First-principles data

| Crystal | Case | Functional | Remark | Result |
|---|---|---|---|---|
| dissociation of adsorbed Si₂Cl₆ into adsorbed SiCl₂SiCl₃ and adsorbed Cl on Ni-terminated δ-Ni₂Si(100), axes ordered b < a < c, at a CO precoverage of 3.8 nm⁻² | periodic surface cell of 1.05 square nanometres | RPBE//rev-vdW-DF2 | the layer rearranges into a higher form than its reference, and a lower one may exist; any barrier to entering the layer is left out; DFT didn't follow the whole path | apparent activation energy relative to the gas-phase reactant 1.64 eV |
| SiHCl₃* → SiHCl₂* + Cl* on Co/Si-terminated CoSi(100) with 1.3 iPr-amd per nm² | 1.56 nm² cell, iPr-amd: N,N'-diisopropylacetamidinate | r²SCAN+rVV10//rev-vdW-DF2 | the same calculation in rev-vdW-DF2 missed its lab check on clean surfaces' barriers; any barrier to entering the layer is left out; the saddle is mainly another motion than the bond's breaking; the slab's lower magnetic state isn't used | apparent activation energy relative to the gas-phase reactant -0.37 eV |
| the reaction SiH3Cl* → SiH2Cl* + H* on Si-terminated PtSi(011) (axes b < a < c) precovered with 5.1 F per nm² | 1.58 nm² cell | RPBE//rev-vdW-DF2 | any barrier to entering the layer is left out; the top lies below the separated reactants or products | apparent activation energy relative to the gas-phase reactant 0.93 eV |
| reaction Ir(MeCp)(cod)* → Ir(cod)* + (MeCp)* on Ir(111) precovered with 1.2 (MeCp) per nm² | 1.61 nm² cell, cod: 1,5-cyclooctadiene | RPBE//rev-vdW-DF2 | the path may rise further; any barrier to entering the layer is left out; only an estimate, as no saddle converged | apparent activation energy relative to the gas-phase reactant 2.69 eV |
| decomposition of surface-bound CH₃CH₂OH to surface-bound CH₂CH₂OH and H on Mo(110) with 1.8 coadsorbed CH₂CHCHCH₂ per nm² | periodic surface cell of 1.12 square nanometres | rev-vdW-DF2 | this method missed its lab check on clean surfaces' barriers; the layer has a lower arrangement that the search missed; any barrier to entering the layer is left out | apparent activation energy relative to the gas-phase reactant -0.05 eV |
| reaction Al(N(CH3)2)3* → Al(N(CH3)2)2* + N(CH3)2* on Al-terminated θ-CuAl2(001) precovered with 2.2 dmap per nm² | 1.83 nm² cell, dmap: 1-dimethylamino-2-propoxide | r²SCAN+rVV10//rev-vdW-DF2 | the same calculation in rev-vdW-DF2 missed its lab check on clean surfaces' barriers; the surface itself rearranges; the layer rearranges into a higher form than its reference, and a lower one may exist; any barrier to entering the layer is left out | apparent activation energy relative to the gas-phase reactant 0.07 eV |
| reaction RhCp(CO)2* → Rh(cyclo[CCHCHCHCH])(CO)2* + H* on Rh(211) precovered with 1.7 (Cp) per nm² | periodic surface cell of 1.78 square nanometres | optB88-vdW//rev-vdW-DF2 | the same calculation in rev-vdW-DF2 missed its lab check on clean surfaces' barriers; the layer rearranges into a higher form than its reference, and a lower one may exist; the search may have missed a lower arrangement of the layer; the barrier may be too low, as DFT didn't follow the whole path; DFT didn't follow the whole path; the saddle is mainly another motion than the bond's breaking | apparent activation energy relative to the gas-phase reactant -3.31 eV |
| decomposition of surface-bound RuCl₂(CO)₃ to surface-bound RuCl(CO)₃ and Cl on Ru(0001) with 3.9 coadsorbed CH₃ per nm² | periodic surface cell of 1.02 square nanometres | rev-vdW-DF2 | this method missed its lab check on clean surfaces' barriers | apparent activation energy relative to the gas-phase reactant -4.29 eV; transition-state destabilization relative to the clean surface, both energies referenced to the gas (positive = less stable) 0.51 eV |
| the reaction Al(CH3CH(CH2)CH3)3* → Al(CH3CH(CH2)CH3)2* + CH3CH(CH2)CH3* on Al-terminated RuAl(100) precovered with 13.6 O per nm² | 1.61 nm² cell | r²SCAN+rVV10//rev-vdW-DF2 | the same calculation in rev-vdW-DF2 missed its lab check on clean surfaces' barriers; the layer has a lower arrangement that the search missed; the saddle has no imaginary mode on a rigid slab; the surface itself rearranges; the layer rearranges into a lower form than its reference; the search may have missed a lower arrangement of the layer; may include a further rebuilding of the surface | apparent activation energy relative to the gas-phase reactant -2.81 eV |
| reaction Ni(iPr-amd)2* → Ni(iPr-amd)* + iPr-amd* on Ni/Si-terminated NiSi(111) precovered with 1.3 N(CH3)2 per nm² | 1.54 nm² cell, iPr-amd: N,N'-diisopropylacetamidinate | optB88-vdW//rev-vdW-DF2 | the same calculation in rev-vdW-DF2 missed its lab check on clean surfaces' barriers; the surface itself rearranges; the layer rearranges into a higher form than its reference, and a lower one may exist; DFT didn't follow the whole path | apparent activation energy relative to the gas-phase reactant -2.66 eV |
| the reaction Ti(CH3CH(CH3)O)4* → Ti(CH3CH(CH3)O)3* + CH3CH(CH3)O* on Si-terminated C54-TiSi2(111) precovered with 7.7 CH3 per nm² | 1.82 nm² cell | rev-vdW-DF2 | this method missed its lab check on clean surfaces' barriers; the surface itself rearranges; the layer rearranges into a higher form than its reference, and a lower one may exist; a lower path, on which other bonds change too, may exist | apparent activation energy relative to the gas-phase reactant 1.99 eV |
| SiH₃N(CH₃)₂* → N(CH₃)₂* + SiH₃* on I-precovered, Si-terminated TaSi₂(10-12) (6.5 I/nm²) | periodic surface cell of 1.53 square nanometres | rev-vdW-DF2 | this method missed its lab check on clean surfaces' barriers; the surface itself rearranges; the layer rearranges into a higher form than its reference, and a lower one may exist; the search may have missed a lower arrangement of the layer | apparent activation energy relative to the gas-phase reactant 2.42 eV |
| the reaction Ti(N(CH3)2)3(Cp)* → Ti(CH3NCH2)(N(CH3)2)2(Cp)* + H* on N/Ti-terminated TiN(100) | - | RPBE//rev-vdW-DF2 | the barrier may be too low, as DFT didn't follow the whole path | apparent activation energy relative to the gas-phase reactant 2.82 eV |
| reaction Co(iPr-amd)2* → Co(CH3CH(CH3)NC(CH2)NCH(CH3)CH3)(iPr-amd)* + H* on Si-terminated CoSi2(111) precovered with 4.0 I per nm² | 1.49 nm² cell, iPr-amd: N,N'-diisopropylacetamidinate | RPBE//rev-vdW-DF2 | any barrier to entering the layer is left out; may be bound too weakly, as this method favours another spin | apparent activation energy relative to the gas-phase reactant 3.18 eV |
| the reaction IrCl(CO)3* → IrCl(CO)2* + CO* on Si-terminated IrSi(011) (axes b < a < c) precovered with 3.8 N(CH3)2 per nm² | 1.57 nm² cell | rev-vdW-DF2 | this method missed its lab check on clean surfaces' barriers; the saddle has no imaginary mode on a rigid slab; any barrier to entering the layer is left out | apparent activation energy relative to the gas-phase reactant -2.30 eV |